compound & system & theory & remark & result \\
\hline
aqueous cleavage of the Si-Si bond of SiH(OSiH3)2-SiH3 (a cluster model of silicon's native oxide) by acid hydrolysis with H3O⁺ & 3 further explicit waters, etchant at 1 mol/L, direct path with no adduct & LC-ωPBE-D3(BJ)/SMD//B3LYP-D4 & this method missed its lab check; the change with temperature is unreliable; probably too high, as the hydronium must stay beside the bond & log10 of the Eyring rate per bond in s⁻¹ (80 °C, 1 mol/L of etchant) -13.9; log10 of the Eyring rate per bond in s⁻¹ (160 °C, 1 mol/L of etchant) -10.9 \\
aqueous Si–Si bond cleavage in SiH2F-SiH3 (a cluster model of silicon) by H2O with the assistance of NH3 & 3 further explicit waters, etchant at 1 mol/L, associative path & r2SCAN-D4/SMD//B3LYP-D4 & this method missed its lab check; the change with temperature is unreliable & log10 of the Eyring rate per bond in s⁻¹ (80 °C, 1 mol/L of etchant) 6.0 \\
wet-etch step in which water, helped by NH3, breaks the Si-Si bond of SiH2-Si on an edge of a ten-atom silicon cluster terminated by H (cluster model of the (100) Si face) & 3 further explicit waters, etchant at 1 mol/L, direct path with no adduct & LC-ωPBE-D3(BJ)/SMD//B3LYP-D4 & this method missed its lab check; the change with temperature is unreliable & log10 of the Eyring rate per bond in s⁻¹ (80 °C, 1 mol/L of etchant) -0.8 \\
wet-etch step in which HF in water breaks the Ge-Si bond of the SiGe cluster model Ge(SiH3)(OH)2-SiH3 & 1 further explicit water, etchant at 1 mol/L, direct path with no adduct & ωB97M-V/C-PCM//B3LYP-D4 & this method missed its lab check; the change with temperature is unreliable; ωB97M-V's barriers for Ge and SiGe are far above those from measured etch rates & log10 of the Eyring rate per bond in s⁻¹ (80 °C, 1 mol/L of etchant) -17.0 \\
acidic Hf–N hydrolysis of HfF3-NH2 (oxidized Hf nitride surface cluster) with H3O⁺(aq) & 3 further explicit waters, etchant at 1 mol/L, hydrolysis & PBE0-D3(BJ)/SMD//B3LYP-D4 & this method missed its lab check; the change with temperature is unreliable; the metal has fewer neighbors than in many solids, so may react far more easily than its film; the metal may hold too few waters; ωB97M-V's barriers on metals are below measured ones & log10 of the Eyring rate per bond in s⁻¹ (80 °C, 1 mol/L of etchant) 5.3; log10 of the Eyring rate per bond in s⁻¹ (160 °C, 1 mol/L of etchant) 6.8 \\
hydrolytic cleavage of the silicon–nitrogen bond of the SiCN model compound Si(CH3)(OH)2-NHSiH3 facilitated by aqueous NH3 & 3 further explicit waters, etchant at 1 mol/L, associative path & ωB97M-V/C-PCM//B3LYP-D4 & this method missed its lab check; the change with temperature is unreliable; ωB97M-V's Si-N barriers are far below those from measured etch rates & log10 of the Eyring rate per bond in s⁻¹ (80 °C, 1 mol/L of etchant) -1.6 \\
aqueous-phase reaction of HF with SiH(SiH3)2-SiH3 (Si cluster model) that breaks the Si-Si bond & 4 further explicit waters, etchant at 1 mol/L, associative path & r2SCAN-D4/SMD//B3LYP-D4 & this method missed its lab check; the change with temperature is unreliable & log10 of the Eyring rate per bond in s⁻¹ (80 °C, 1 mol/L of etchant) -6.3 \\
the aqueous cleavage of the Ge-Si bond of Ge(OH)F2-SiH3 (a cluster model of SiGe) by F⁻ & 3 further explicit waters, etchant at 1 mol/L, associative path & LC-ωPBE-D3(BJ)/SMD//B3LYP-D4 & this method missed its lab check; the change with temperature is unreliable; ωB97M-V's barriers for Ge and SiGe are far above those from measured etch rates & log10 of the Eyring rate per bond in s⁻¹ (80 °C, 1 mol/L of etchant) -13.5 \\
aqueous reaction Si(NH2)2(OH)-NHSiH3 + F⁻ (Si–N cleavage, SiN_x cluster model) & no further explicit waters, etchant at 1 mol/L, associative path & PBE0-D3(BJ)/SMD//B3LYP-D4 & this method missed its lab check; the change with temperature is unreliable; with so few waters the barrier may be far off; ωB97M-V's Si-N barriers are far below those from measured etch rates & log10 of the Eyring rate per bond in s⁻¹ (80 °C, 1 mol/L of etchant) 2.1 \\
the aqueous cleavage of the Si-Si bond of SiH(OH)-SiH2 in the ring SiH(OH)(SiH2)5 (a cluster model of amorphous silicon) by HF & 3 further explicit waters, etchant at 1 mol/L, associative path & PBE0-D3(BJ)/SMD//B3LYP-D4 & this method missed its lab check; the change with temperature is unreliable & log10 of the Eyring rate per bond in s⁻¹ (80 °C, 1 mol/L of etchant) -1.0 \\
breaking of the Si–N bond by two molecules of aqueous HF in a Si(OH)3-NHSi(OH)3 cluster representing silicon nitride & 3 further explicit waters, etchant at 1 mol/L, its parts already together, associative path & ωB97M-V/C-PCM//B3LYP-D4 & this method missed its lab check; the change with temperature is unreliable; ωB97M-V's Si-N barriers are far below those from measured etch rates & log10 of the Eyring rate per bond in s⁻¹ (80 °C, 1 mol/L of preassociated etchant) 4.9 \\
Si-O hydrolysis step in acidic wet etching of SiO2 (modeled by the Si(OH)F2-OSiH3 cluster) with aqueous H3O⁺ & 1 further explicit water, etchant at 1 mol/L, associative path & PBE0-D3(BJ)/SMD//B3LYP-D4 & this method missed its lab check; the change with temperature is unreliable; with so few waters the barrier may be far off & log10 of the Eyring rate per bond in s⁻¹ (80 °C, 1 mol/L of etchant) -4.2; log10 of the Eyring rate per bond in s⁻¹ (160 °C, 1 mol/L of etchant) -2.6 \\
reaction Ge(GeH3)(OH)2-GeH3 + HF2⁻ (Ge-Ge cleavage, aqueous, Ge cluster model) & 4 further explicit waters, etchant at 1 mol/L, associative path & PBE0-D3(BJ)/SMD//B3LYP-D4 & this method missed its lab check; the change with temperature is unreliable; ωB97M-V's barriers for Ge and SiGe are far above those from measured etch rates & log10 of the Eyring rate per bond in s⁻¹ (80 °C, 1 mol/L of etchant) -5.6 \\
aqueous oxidation of the Si-H bond of Si-H at a corner of a ten-atom cage cut from silicon and capped with H, as on a (111) face (a cluster model of silicon) by H2O2 with F⁻ & 3 further explicit waters, etchant at 1 mol/L, its parts already together, multistep oxidation & LC-ωPBE-D3(BJ)/SMD//B3LYP-D4 & this method missed its lab check; the change with temperature is unreliable & log10 of the Eyring rate per bond in s⁻¹ (80 °C, 1 mol/L of preassociated etchant) -11.8 \\
breaking of the Ti-N bond of the N-rich Ti nitride cluster model Ti(NH2)3-NHTi(NH2)3 by HCl in water & 3 further explicit waters, etchant at 1 mol/L, its parts already together, direct path with no adduct & ωB97M-V/C-PCM//B3LYP-D4 & this method missed its lab check; the change with temperature is unreliable; the metal has fewer neighbors than in many solids, so may react far more easily than its film; the metal may hold too few waters; ωB97M-V's barriers on metals are below measured ones; forms with a further bridge, which can be much lower, were left out & log10 of the Eyring rate per bond in s⁻¹ (80 °C, 1 mol/L of preassociated etchant) 2.8 \\
cleavage of the Si–N bond of the silicon nitride cluster model Si(OH)3-NHSi(NH2)3 by H3PO4 in aqueous solution & 3 further explicit waters, etchant at 1 mol/L, associative path & PBE0-D3(BJ)/SMD//B3LYP-D4 & this method missed its lab check; the change with temperature is unreliable; ωB97M-V's Si-N barriers are far below those from measured etch rates & log10 of the Eyring rate per bond in s⁻¹ (80 °C, 1 mol/L of etchant) 3.9; log10 of the Eyring rate per bond in s⁻¹ (160 °C, 1 mol/L of etchant) 5.7 \\
aqueous oxidation of the Si-Si bond of SiH2F-SiH3 (a silicon cluster model) by H2O2 with F⁻ & 3 further explicit waters, etchant at 1 mol/L, its parts already together, multistep oxidation & LC-ωPBE-D3(BJ)/SMD//B3LYP-D4 & this method missed its lab check; the change with temperature is unreliable & log10 of the Eyring rate per bond in s⁻¹ (80 °C, 1 mol/L of preassociated etchant) 0.9 \\
Hf–O scission reaction between HCl and a water-solvated hafnium silicate cluster (Hf(OSiH3)2(OH)-OSiH3) & 3 further explicit waters, etchant at 1 mol/L, its parts already together, a path on which the metal first binds the new group & PBE0-D3(BJ)/SMD//B3LYP-D4 & this method missed its lab check; the change with temperature is unreliable; the metal has fewer neighbors than in many solids, so may react far more easily than its film; the metal may hold too few waters; ωB97M-V's barriers on metals are below measured ones; forms with a further bridge, which can be much lower, were left out & log10 of the Eyring rate per bond in s⁻¹ (80 °C, 1 mol/L of preassociated etchant) 1.6 \\
cleavage of the Si-N bond in Si(NHSiH3)(OH)2-NHSiH3 (Si3N4 cluster model) by aqueous HF in the presence of H3PO4 & 3 further explicit waters, etchant at 1 mol/L, its parts already together, associative path & LC-ωPBE-D3(BJ)/SMD//B3LYP-D4 & this method missed its lab check; the change with temperature is unreliable; ωB97M-V's Si-N barriers are far below those from measured etch rates & log10 of the Eyring rate per bond in s⁻¹ (80 °C, 1 mol/L of preassociated etchant) 5.2; log10 of the Eyring rate per bond in s⁻¹ (160 °C, 1 mol/L of preassociated etchant) 4.5 \\
aqueous reaction between the HF2⁻ anion and Si(SiH3)3-H (a cluster analogue of silicon) that breaks the Si–H bond & no further explicit waters, etchant at 1 mol/L, associative path & DLPNO-CCSD(T)/CBS//B3LYP-D4 plus ωB97M-V/SMD solvation & this method missed its lab check; the change with temperature is unreliable; with so few waters the barrier may be far off & log10 of the Eyring rate per bond in s⁻¹ (80 °C, 1 mol/L of etchant) -1.1 \\
the aqueous cleavage of the In-O bond of In(OH)F(H2O)-OIn(OH)2(H2O) (a cluster model of In2O3) by H3PO4 & 3 further explicit waters, etchant at 1 mol/L, a path on which the metal first binds the new group & PBE0-D3(BJ)/SMD//B3LYP-D4 & this method missed its lab check; the metal has fewer neighbors than in many solids, so may react far more easily than its film; the metal may hold too few waters; ωB97M-V's barriers on metals are below measured ones; forms with a further bridge, which can be much lower, were left out & log10 of the Eyring rate per bond in s⁻¹ (25 °C, 1 mol/L of etchant) 5.5 \\
oxidation by aqueous ClO⁻ of the Si-Si back bond of SiH-Si at a corner of an H-capped Si10 cluster ((111) model) & 3 further explicit waters, etchant at 1 mol/L, multistep oxidation & PBE0-D3(BJ)/SMD//B3LYP-D4 & this method missed its lab check; the change with temperature is unreliable; only the oxidant's O transfer was searched, and its Cl transfer may be much faster & log10 of the Eyring rate per bond in s⁻¹ (80 °C, 1 mol/L of etchant) 3.6 \\
OH⁻/N(CH3)4⁺ etching of the Ge-H bond of the GeH2(SiH3)-H cluster (model for SiGe) in water & 3 further explicit waters, etchant at 1 mol/L, its parts already together, direct path with no adduct & PBE0-D3(BJ)/SMD//B3LYP-D4 & this method missed its lab check; the change with temperature is unreliable; rough, as its top isn't a saddle; ωB97M-V's barriers for Ge and SiGe are far above those from measured etch rates & log10 of the Eyring rate per bond in s⁻¹ (80 °C, 1 mol/L of preassociated etchant) -5.9 \\
breaking of the Si–N bond by two molecules of aqueous HF in a Si(NH2)F2-N(SiH3)2 cluster representing silicon nitride & 3 further explicit waters, etchant at 1 mol/L, its parts already together, associative path & ωB97M-V/C-PCM//B3LYP-D4 & this method missed its lab check; the change with temperature is unreliable; rough, as its top isn't a saddle; ωB97M-V's Si-N barriers are far below those from measured etch rates & log10 of the Eyring rate per bond in s⁻¹ (80 °C, 1 mol/L of preassociated etchant) 5.0 \\
aqueous cleavage of the Si-Si bond of Si(OH)3-SiH2CH3 (a cluster model of carbon-doped silicon) by F⁻ & 3 further explicit waters, etchant at 1 mol/L, associative path & DLPNO-CCSD(T)/CBS//B3LYP-D4 plus ωB97M-V/SMD solvation & this method missed its lab check; the change with temperature is unreliable & log10 of the Eyring rate per bond in s⁻¹ (80 °C, 1 mol/L of etchant) -0.7 \\
aqueous Si(OH)3-CH2Si(OH)3 + H2O reaction (Si–C cleavage, cluster model of SiC or SiCO) & 3 further explicit waters, in pure water, associative path & r2SCAN-D4/SMD//B3LYP-D4 & this method missed its lab check; the change with temperature is unreliable & log10 of the Eyring rate per bond in s⁻¹ (80 °C, in pure water) -11.9; log10 of the Eyring rate per bond in s⁻¹ (160 °C, in pure water) -9.2 \\
aqueous hydrolysis of the Si–O bond in the Zr silicate model cluster SiF3-OZr(OH)3 with the assistance of H3PO4 & 3 further explicit waters, etchant at 1 mol/L, associative path & ωB97M-V/C-PCM//B3LYP-D4 & this method missed its lab check; the change with temperature is unreliable; the metal has fewer neighbors than in many solids, so may react far more easily than its film; the metal may hold too few waters; forms with a further bridge, which can be much lower, were left out & log10 of the Eyring rate per bond in s⁻¹ (80 °C, 1 mol/L of etchant) 7.4; log10 of the Eyring rate per bond in s⁻¹ (160 °C, 1 mol/L of etchant) 8.4 \\
the aqueous cleavage of the Si-O bond of Si(CH3)2(OH)-OSi(OH)3 (a cluster model of a low-k organosilicate) by OH⁻ with N(CH3)4⁺ & 3 further explicit waters, etchant at 1 mol/L, its parts already together, associative path & r2SCAN-D4/SMD//B3LYP-D4 & this method missed its lab check; the change with temperature is unreliable & log10 of the Eyring rate per bond in s⁻¹ (80 °C, 1 mol/L of preassociated etchant) -0.8 \\
wet-etch step in which H3PO4 in water breaks the Al-N bond of the AlN cluster model Al(OH)2(H2O)-NHAl(OH)2(H2O) & 3 further explicit waters, etchant at 1 mol/L, a path on which the metal first binds the new group & LC-ωPBE-D3(BJ)/SMD//B3LYP-D4 & this method missed its lab check; the metal has fewer neighbors than in many solids, so may react far more easily than its film; the metal may hold too few waters; ωB97M-V's barriers on metals are below measured ones; forms with a further bridge, which can be much lower, were left out & log10 of the Eyring rate per bond in s⁻¹ (25 °C, 1 mol/L of etchant) 2.2 \\
cleavage of the Si–Si bond in the Si cluster model SiH2(SiH3)-SiH3 by aqueous F⁻ & 4 further explicit waters, etchant at 1 mol/L, associative path & PBE0-D3(BJ)/SMD//B3LYP-D4 & this method missed its lab check; the change with temperature is unreliable & log10 of the Eyring rate per bond in s⁻¹ (80 °C, 1 mol/L of etchant) -4.8 \\
the aqueous cleavage of the Si-Si bond of SiF2-Si on an edge of a ten-atom cage cut from silicon and capped with H, as on a (100) face (a cluster model of silicon) by water (helped by H3PO4) & 3 further explicit waters, etchant at 1 mol/L, associative path & r2SCAN-D4/SMD//B3LYP-D4 & this method missed its lab check; the change with temperature is unreliable & log10 of the Eyring rate per bond in s⁻¹ (80 °C, 1 mol/L of etchant) -0.6; log10 of the Eyring rate per bond in s⁻¹ (160 °C, 1 mol/L of etchant) -0.1 \\
the aqueous oxidation of the Si-H bond of SiF3-H by H2SO5 & 3 further explicit waters, etchant at 1 mol/L, its parts already together, multistep oxidation & LC-ωPBE-D3(BJ)/SMD//B3LYP-D4 & this method missed its lab check; the change with temperature is unreliable & log10 of the Eyring rate per bond in s⁻¹ (80 °C, 1 mol/L of preassociated etchant) -6.0; log10 of the Eyring rate per bond in s⁻¹ (130 °C, 1 mol/L of preassociated etchant) -4.7 \\